Sr3(PO4)2 (No. 14) | r²SCAN shifted to the HSE06 gap | n(589 nm) nearly ⊥ bc: 1.54 | RI at 589 nm (5° from the c axis): 1.56 | RI at 589 nm (along b): 1.57